Computed values

AlAsInSb in R3m, #160
functional: PBE
formation energy: -0.2 eV/atom

Li4CaCdSi2 in R-3m
functional: r2SCAN+rVV10
remark: doubtful: it includes the strain energy of another functional's geometry
formation energy: -0.2 eV/atom